{"formula": "gaseous SiEt2Cl2", "case": "name: dichlorodiethylsilane", "xc": "ωB97X-D3(BJ)", "Hirshfeld atomic charge of Si [e]": 0.37, "net Hirshfeld charge on each C2H5 ligand [e]": -0.05, "partial charge per Cl atom (Hirshfeld) [e]": -0.14}
{"formula": "gaseous SiHCl", "case": "name: chlorosilylene", "xc": "ωB97X-D3(BJ)", "Hirshfeld atomic charge of Si [e]": 0.24, "Hirshfeld atomic charge of H [e]": -0.10, "Hirshfeld atomic charge of Cl [e]": -0.14}
{"formula": "gaseous SiH3(hfac)⁻", "case": "doublet, anion of: (hexafluoroacetylacetonato)silane", "xc": "ωB97X-D3(BJ)", "Hirshfeld atomic charge of Si [e]": 0.28, "least positive Hirshfeld partial charge on a single terminal hydrogen at the silicon center [e]": -0.17, "highest Hirshfeld charge on a terminal H atom bonded to the central Si [e]": -0.12, "Hirshfeld charge on the hexafluoroacetylacetonato ligand [e]": -0.88, "Hirshfeld spin population on the Si atom": 0.02, "Hirshfeld spin population per terminal H on the central Si": 0}
{"formula": "gaseous Si(allyl)Cl3⁻", "case": "doublet, anion of: (allyl)trichlorosilane", "xc": "ωB97X-D3(BJ)", "Hirshfeld atomic charge of Si [e]": 0.17, "Hirshfeld charge on the C3H5 (allyl) ligand [e]": -0.26, "lowest Hirshfeld partial charge on any Cl atom [e]": -0.34, "max. Hirshfeld charge on one Cl atom [e]": -0.24, "Hirshfeld spin population on the Si atom": 0.55, "Hirshfeld spin population on the allyl ligand": 0.05}
{"formula": "gaseous SiCl3(SH)⁻", "case": "doublet, anion of: trichloro(sulfanyl)silane", "xc": "ωB97X-D3(BJ)", "Hirshfeld atomic charge of Si [e]": 0.12, "lowest Hirshfeld partial charge on any Cl atom [e]": -0.35, "max. Hirshfeld charge on one Cl atom [e]": -0.24, "Hirshfeld charge q(SH) [e]": -0.20, "Hirshfeld spin population on the Si atom": 0.54, "lowest Hirshfeld atomic spin density among the Cl atoms": 0.05}
{"formula": "gaseous SiMeF⁻", "case": "doublet, anion of: fluoro(methyl)silicon", "xc": "ωB97X-D3(BJ)", "Hirshfeld atomic charge of Si [e]": -0.38, "Hirshfeld partial charge on the methyl (Me) ligand [e]": -0.31, "Hirshfeld atomic charge of F [e]": -0.31, "Hirshfeld spin population on the Si atom": 0.84, "Hirshfeld spin population on the methyl ligand": 0.11, "Hirshfeld spin population on the F atom": 0.06}
{"formula": "gaseous SiEt(NMe2)2", "case": "name: bis(dimethylamido)(ethyl)silicon", "xc": "ωB97X-D3(BJ)", "Hirshfeld atomic charge of Si [e]": 0.28, "Hirshfeld partial charge on the ethyl (Et) ligand [e]": -0.08, "lowest Hirshfeld charge on a single dimethylamido ligand [e]": -0.12, "highest Hirshfeld charge on an NMe2 ligand [e]": -0.08, "Hirshfeld spin population on the Si atom": 0.65, "net Hirshfeld spin population (α − β) on CH2CH3": 0.11}
{"formula": "gaseous Si(OMe)2(OiPr)⁻", "case": "singlet, anion of: isopropoxodimethoxosilicon", "xc": "ωB97X-D3(BJ)", "Hirshfeld atomic charge of Si [e]": 0.02, "Hirshfeld partial charge of each methoxide ligand [e]": -0.33, "Hirshfeld charge of the isopropoxy group [e]": -0.36}
{"formula": "gaseous Si(NMe2)2(OEt)⁻", "case": "singlet, anion of: bis(dimethylamido)(ethoxo)silicon", "xc": "ωB97X-D3(BJ)", "Hirshfeld atomic charge of Si [e]": 0.02, "lowest Hirshfeld charge on a single dimethylamido ligand [e]": -0.35, "highest Hirshfeld charge on an NMe2 ligand [e]": -0.34, "Hirshfeld charge on the ethoxy ligand [e]": -0.34}
{"formula": "gaseous SiMe2Cl2", "case": "name: dichlorodimethylsilane", "xc": "ωB97X-D3(BJ)", "Hirshfeld atomic charge of Si [e]": 0.37, "Hirshfeld fragment charge per coordinated methyl group [e]": -0.06, "partial charge per Cl atom (Hirshfeld) [e]": -0.13}
{"formula": "gaseous Si(OH)3(OEt)", "case": "name: ethoxytrihydroxysilane", "xc": "ωB97X-D3(BJ)", "Hirshfeld atomic charge of Si [e]": 0.56, "Hirshfeld charge per hydroxo ligand [e]": -0.15, "Hirshfeld charge on the ethoxy ligand [e]": -0.13}
{"formula": "gaseous SiH3(nPr)", "case": "name: propylsilane", "xc": "ωB97X-D3(BJ)", "Hirshfeld atomic charge of Si [e]": 0.30, "q_Hirshfeld of each terminal H on the central Si [e]": -0.08, "Hirshfeld charge on the propyl ligand [e]": -0.05}
{"formula": "gaseous SiOClBr⁻", "case": "doublet, anion of: bromochlorooxosilicon", "xc": "ωB97X-D3(BJ)", "Hirshfeld atomic charge of Si [e]": 0.14, "Hirshfeld atomic charge of O [e]": -0.57, "Hirshfeld atomic charge of Cl [e]": -0.27, "Hirshfeld atomic charge of Br [e]": -0.30, "Hirshfeld spin population on the Si atom": 0.59, "Hirshfeld spin population on the O atom": 0.15}
{"formula": "gaseous SiHEt2", "case": "name: diethylhydridosilicon", "xc": "ωB97X-D3(BJ)", "Hirshfeld atomic charge of Si [e]": 0.23, "Hirshfeld charge q of the H atom bonded only to the central Si [e]": -0.09, "net Hirshfeld charge on each C2H5 ligand [e]": -0.07, "Hirshfeld spin population on the Si atom": 0.78, "net Hirshfeld spin population at the lone H ligand of the central Si": 0.05, "Hirshfeld spin population on each ethyl ligand": 0.09}
{"formula": "gaseous Si(vinyl)F2⁻", "case": "singlet, anion of: difluoro(vinyl)silicon", "xc": "ωB97X-D3(BJ)", "Hirshfeld atomic charge of Si [e]": -0.06, "Hirshfeld charge on the vinyl group [e]": -0.33, "partial charge per F atom (Hirshfeld) [e]": -0.30}
{"formula": "gaseous Si(NCO)⁺", "case": "singlet, cation of: (isocyanato)silicon", "xc": "ωB97X-D3(BJ)", "Hirshfeld atomic charge of Si [e]": 0.86, "Hirshfeld charge on the isocyanato ligand [e]": 0.13}
{"formula": "gaseous SiH3(NsBu2)⁺", "case": "doublet, cation of: (di-sec-butylamino)silane (DSBAS)", "xc": "ωB97X-D3(BJ)", "Hirshfeld atomic charge of Si [e]": 0.43, "q_Hirshfeld of each terminal H on the central Si [e]": -0.04, "Hirshfeld charge on the di-sec-butylamido ligand [e]": 0.68, "Hirshfeld spin population on the Si atom": 0.04, "Hirshfeld spin population per terminal H on the central Si": 0, "Hirshfeld spin population on the di-sec-butylamido ligand": 0.92}
{"formula": "gaseous SiBr3I", "case": "name: tribromoiodosilane", "xc": "ωB97X-D3(BJ)", "Hirshfeld atomic charge of Si [e]": 0.23, "partial charge per Br atom (Hirshfeld) [e]": -0.07, "Hirshfeld atomic charge of I [e]": -0.03}
{"formula": "gaseous Si(NMe2)2(OEt)⁺", "case": "singlet, cation of: bis(dimethylamido)(ethoxo)silicon", "xc": "ωB97X-D3(BJ)", "Hirshfeld atomic charge of Si [e]": 0.67, "charge per NMe2 ligand (Hirshfeld) [e]": 0.14, "Hirshfeld charge on the ethoxy ligand [e]": 0.04}
{"formula": "gaseous SiF3(hfac)⁺", "case": "doublet, rearranged, cation of: trifluoro(hexafluoroacetylacetonato)silane", "xc": "ωB97X-D3(BJ)", "Hirshfeld atomic charge of Si [e]": 0.74, "Hirshfeld spin population on the Si atom": 0.01}
{"formula": "gaseous SiF4(PMe3)", "case": "name: tetrafluoro(trimethylphosphine)silicon", "xc": "ωB97X-D3(BJ)", "Hirshfeld atomic charge of Si [e]": 0.48, "lowest Hirshfeld partial charge on any F atom [e]": -0.24, "max. Hirshfeld charge on one F atom [e]": -0.21, "Hirshfeld charge on the trimethylphosphine ligand [e]": 0.39}
{"formula": "gaseous SiF⁻", "case": "triplet, anion of: fluorosilylidyne radical", "xc": "ωB97X-D3(BJ)", "Hirshfeld atomic charge of Si [e]": -0.68, "Hirshfeld atomic charge of F [e]": -0.32, "Hirshfeld spin population on the Si atom": 1.88, "Hirshfeld spin population on the F atom": 0.12}
{"formula": "gaseous Si(OMe)3(OtBu)⁺", "case": "doublet, cation of: (tert-butoxy)trimethoxysilane", "xc": "ωB97X-D3(BJ)", "Hirshfeld atomic charge of Si [e]": 0.60, "Hirshfeld partial charge of each methoxide ligand [e]": -0.06, "net Hirshfeld charge on the OtBu ligand [e]": 0.56, "Hirshfeld spin population on the Si atom": 0.02, "minimum Hirshfeld spin population on a single methoxide ligand": 0.00, "max Hirshfeld ρ_spin(OMe) over individual ligands": 0.01}
{"formula": "gaseous SiS2", "case": "name: silicon disulfide", "xc": "ωB97X-D3(BJ)", "Hirshfeld atomic charge of Si [e]": 0.42, "partial charge per S atom (Hirshfeld) [e]": -0.21}